{"formula": "fcc iridium (100) substrate with a thin melt-quenched tantalum overlayer", "case": "layer areal density 26 atoms/nm², average of 2 samples, 118 Å² in-plane cell", "xc": "PBEsol+SOC + Boltzmann transport", "remark": "the same calculation in r2SCAN missed its lab check; a learned potential made the layer; so thin a layer can crystallize, which makes the result depend on the cell; the samples are probably one ordered structure", "diffuse scattering fraction 1 - p (0 for specular scattering)": 0.610, "thickness-normalised excess resistivity Δρ·d for one surface of a thick film [μΩ cm nm]": 4.69}
{"formula": "flat, clean (001) facet of CrB-structured ZrAl", "case": "(1×1) surface cell", "xc": "r2SCAN + Boltzmann transport", "remark": "this method missed its lab check on pure metals", "diffuse scattering fraction 1 - p (0 for specular scattering)": 0.057, "resistivity increase due to surface scattering times film thickness, per surface, for thick films, averaged over the direction of current flow [μΩ cm nm]": 1.27, "dρ/d(1/t) per surface in the thick-film limit, J ∥ [100] [μΩ cm nm]": 0.37, "dρ/d(1/t) per surface in the thick-film limit, J ∥ [010] [μΩ cm nm]": 2.17, "drift-momentum loss fraction 1 − p on electron scattering, as calculated before relaxation (specular = 0)": 0.065, "surface-scattering contribution to the resistivity–thickness product per surface, thick-film limit, for fully diffuse scattering (p = 0) [μΩ cm nm]": 22.35}
{"formula": "fcc Cu(111) with one substitutional Si atom per cell in its top layer", "case": "89 Å² surface supercell", "xc": "PBEsol + Boltzmann transport", "remark": "the same calculation in r2SCAN missed its lab check", "diffuse scattering fraction 1 - p (0 for specular scattering)": 0.445, "thickness-normalised excess resistivity Δρ·d for one surface of a thick film [μΩ cm nm]": 5.14, "diffuse-scattering cross-section of a single defect [Å²]": 21.6, "increase in ρt over the clean surface, normalized to 1 defect per nm² [μΩ cm nm]": 2.50}
{"formula": "(100) surface of fcc iridium roughened by randomly placing 0.75 ML of iridium atoms on lattice sites", "case": "mean of 2 realizations, slab cross-section 118 Å²", "xc": "PBEsol+SOC + Boltzmann transport", "remark": "the same calculation in r2SCAN missed its lab check", "diffuse scattering fraction 1 - p (0 for specular scattering)": 0.797, "thickness-normalised excess resistivity Δρ·d for one surface of a thick film [μΩ cm nm]": 6.12}